First-principles data

[SevenNet-l3i5 (machine-learned potential)] RuNi3Si8 [P4/mmm] (remark: without LO-TO splitting): top optical phonon = 384 cm⁻¹
[PET-OMat-S (machine-learned potential)] AgCuNiSn [#216]: lowest optical phonon at the zone centre (negative if imaginary) = 110.8 cm⁻¹
[DFT (LDA)] TiTaNbC3 [P-3m1], at 8 GPa: density of states within about 0.4 eV of the Fermi level = 0.307 states/eV per atom
[PET-MAD-S 1.6+D3(BJ) (machine-learned potential)] CdZnSSe [Cm]: volume = 24 Å³ per atom